First-principles data

Ca4GeSi (P21/m) by r2SCAN → volume 27.7 Å³/atom
Au₂CaTe₂ (#164) by r2SCAN+rVV10 → volume 28.2 Å³/atom